Calculated properties

pristine C54 TiSi2(001), C atom (in CF; bonded to F, and to 2 Si and 2 Ti of the surface) of reacted CF2 (split into CF (on Si and Ti) and F (on Ti)), coverage 0.64 per nm²
functional: r²SCAN+rVV10
remark: the thin slab distorts; the surface is metastable, as it has a lower form; other products may be lower
bond distance R(C–F): 1.40 Å
C–Si bond length to the surface: 1.86 Å
shortest C–Ti bond length to the surface: 2.44 Å
max. C-Ti bond length (adsorbate-substrate): 2.45 Å
height above the topmost non-hydrogen atom of the adsorbate-free surface: 0.9 Å

bare β-Si3N4(0001), C atom (bonded to 3 F and C; one of 2 alike) of intact adsorbed hexafluoroacetylacetone (enol), coverage 0.67 per nm²
functional: r²SCAN+rVV10
remark: the surface is metastable, as it has a lower form; at best metastable, as a reacted form is lower
bond distance R(C–F): 1.34 Å
bond distance R(C–C): 1.55 Å
height above the topmost non-hydrogen atom of the adsorbate-free surface: 2.1 Å